| Formula | Symmetry | System | Method | Remark | Isotropic ¹⁷⁷Hf hyperfine coupling a [MHz] | Axial ¹⁷⁷Hf hyperfine coupling b (A∥ = a + 2b) [MHz] |
|---|---|---|---|---|---|---|
| polar orthorhombic HfO₂ | Pca2₁, #29 | nearest-neighbor Al_{Hf}–V_{O} pair, charge +2, spin 1/2, on the O site with 4 Hf at a mean 2.18 Å, about C1 symmetry, nucleus: Hf with 6 O at 2.00 to 2.20 Å, 3.24 Å from the atom with the most spin | DD-PBE0 on HSE06 geometries | the electron may be partly the host's own; the isotropic part lacks core polarization | -3.96 | -0.20 |